At the transition-state theory on r2SCAN+rVV10 (no better than guessing on published processes) level, the initial uptake of Ge2H6 with no inhibitor on bare Si(100) in the p(2×2) buckled-dimer reconstruction relative to OH-terminated amorphous SiO$_2$ (4.1 groups/nm²) (precursor at 10 Pa) (remark: this method missed its lab check on sticking probabilities; first steps on ideal surfaces, not a film's selectivity; one patch of a glass that a learned potential made; the slab has a lower form; this approach missed its lab check on selectivity) shows a log10 R$_{uptake}$(bare Si) − log10 R$_{uptake}$(SiO$_2$) at 400 °C of 13.4 and a log10 R$_{uptake}$(bare Si) − log10 R$_{uptake}$(SiO$_2$) at 500 °C of 11.9.